DFT results

We ran PBE on Sn incorporated on the Ga sublattice (Sn_Ga) in rhombohedral AlGa in R-3m (25% Sn) (remark: doubtful) and found that its c-axis lattice parameter is 14.52 angstrom and its ΔV/V (per-atom volumes) is 7.996 %. When monoclinic MoWSeTe3 in Pm is calculated with PBEsol (remark: doubtful: it includes the strain energy of another functional's geometry), the enthalpy of formation is -0.30 eV per atom. We ran PBEsol on a neutral vacant Zr site (Va_Zr) in orthorhombic Cr2ZrN3 in Fmmm (24-atom cell) and found that its DOS within ~0.4 eV of E_F is 0.331 states/eV per atom, its total spin magnetic moment of the cell is 0.010 μ_B and its maximum site-projected spin moment is 2.028 μ_B. We ran r²SCAN+D3(BJ) on a nanosheet of monoclinic WNbS2Te2 in Cm (2 layers) and found that its energy of cleavage is 0.55 J/m². We ran PBEsol on a neutral vacant P site (Va_P) (next to 3 Al and 1 In) in trigonal AlIn2P3 in P3m1 (24-atom cell, from the pure elements) (remark: doubtful: it includes the strain energy of another functional's geometry) and found that its formation enthalpy is 3.38 eV. We ran PET-OMAD-S (machine-learned potential) on Ta12SnGeSi2 in Fm-3 and found that its enthalpy of formation is -0.23 eV per atom. When O substituting for N (site 1 of 2) in beta-Ge3N4 in P63/m (1 in 16) is calculated with PBEsol, the lattice constant a is 8.085 angstrom, the c-axis lattice parameter is 3.107 angstrom, the average bond length at the dopant site (3 nearest neighbors) is 1.917 angstrom and the ΔV/V (per-atom volumes) is 1.737 %. When N incorporated on the O sublattice (N_O) (6-fold site) in tetragonal TiHfSr2O6 in I4/m (8.33% N) is calculated with PBE+U, the total spin magnetic moment of the cell is 1 μ_B and the maximum site-projected spin moment is 0.712 μ_B.